DFT results

Formula & Space group & Case & Theory & Remark & Result & expt. \\
\hline
AlCuNi & I4mm, tetragonal & - & GGA-PBEsol & - & minimum optical phonon frequency ω_min at the Γ point (imaginary modes negative) 204.5 cm-1 & - \\
Ga₃In₂NiY₃ & P6̄2m, hexagonal & (101̄0) face, 6.1 Å thick film & r²SCAN & - & surface energy per unit area 1.02 J/m2 & - \\
ScPdSi & P31m & Ta substituting for Sc, 1 in 9 & r²SCAN & - & lattice parameter a 6.577 Å; unit cell dimension c 3.895 Å; average nearest-neighbor distance at the 15-coordinate dopant site 3.023 Å; atomic volume change ΔΩ/Ω0 -1.073 % & - \\
ordered Sn₀.₁₂₅Ge₀.₂₅Si₀.₆₂₅ & P4̄2m, tetragonal & point defect Bi_Sn, substitution level 1/4 & AM05 & doubtful & M_tot per cell 0.406 Bohr magnetons; maximum local spin moment 0.007 Bohr magnetons & - \\
ilmenite-type TiSnO₃ & - & 2D sheet, 2-layer stack & r2SCAN+rVV10 & - & ⟨dNN⟩ 1.965 Å; distance between the outermost atomic planes 11.26 Å; mean interlayer d-spacing 6.865 Å & - \\
HfMnMgSe₄ & Imma, orthorhombic & point defect In_Mn, substitution level 1/4 & r²SCAN & - & energy of substitution 0.97 eV & - \\
AgPd₁₂Mg₃ & P4/mmm, tetragonal & - & r²SCAN & - & density of electronic states g(E) within roughly 0.4 eV on either side of the Fermi level 0.820 states/eV per atom & - \\
Ta3NbV2C6 & P3m1 & W substituting for V (site 2 of 2), 1 in 8 & r²SCAN & doubtful: the cells may differ in a second way, such as a distortion that only some of them made, so their differences needn't come from the stated change & density of electronic states g(E) within roughly 0.4 eV on either side of the Fermi level 0.369 states/eV per atom & - \\
Ti11SbAl4C8 & Aem2 & far pair & GGA-PBEsol & - & density of electronic states g(E) within roughly 0.4 eV on either side of the Fermi level 0.354 states/eV per atom; pair interaction energy (negative = attractive) 0.244 eV & - \\
TiCoP & Pnma & (001) surface, 6.8 Å film & DFT-LDA & - & density of electronic states g(E) within roughly 0.2 eV on either side of the Fermi level 0.974 states/eV per atom & - \\
Ru2AuAl3 & P4/mmm & (110) surface, 6.5 Å film & r2SCAN+SOC & - & E_vac − EF 4.82 eV & - \\
Sc2Zn & I4/mmm & (100) surface, 6.5 Å film & HISS & - & computed Eg 0.00 eV & - \\
NbTaO₅ & Pmc2₁, orthorhombic & - & r²SCAN & - & CBM effective mass 0.76 m_e & - \\
Hf5TiN6 & R32 & Pb substituting for Hf (site 1 of 2), 1 in 20 & SOGGA11 & doubtful: it includes the strain energy of another functional's geometry & energy of substitution 7.33 eV & - \\
Al₆InSb₇ & R3m, rhombohedral & neutral point defect Vac_Sb (site 1 of 7), 42-atom supercell & BEEF-vdW & doubtful & M_tot per cell 0.333 Bohr magnetons; maximum local spin moment 0.025 Bohr magnetons & - \\
zinc-blende MgSe & F-43m & - & LC-ωPBE & - & computed largest Eg near the Fermi energy 8.621 eV; computed energy separation between the highest filled and lowest empty states 8.621 eV & band gap = 4.05 eV (zinc blende, 300 K) \\